Simulation summary

We ran DFT (r2SCAN) on Ge2Sb2Se2Te2S in Cm (remark: doubtful: it includes the strain energy of another functional's geometry) and found that its ΔE_mix vs. Cm Ge2Sb2Se2Te3 and Cm Ge2Sb2Se2S3 is 26.86 meV atom⁻¹.